{"formula": "Zr4HfO", "sg": "C2/c", "xc": "DFT (r2SCAN)", "resistivity times mean free path along worst axis [×10⁻¹⁶ Ω m²]": 41.7}
{"formula": "Zr5PtZn4", "sg": "P4/mmm", "xc": "DFT (r2SCAN)", "resistivity times mean free path along worst axis [×10⁻¹⁶ Ω m²]": 39.2}
{"formula": "Zn3Zr", "sg": "P63/mmc", "xc": "DFT (r2SCAN)", "resistivity times mean free path along worst axis [×10⁻¹⁶ Ω m²]": 15.8}
{"formula": "MoV6", "sg": "C2/m", "xc": "DFT (r2SCAN)", "resistivity times mean free path along worst axis [×10⁻¹⁶ Ω m²]": 10.3}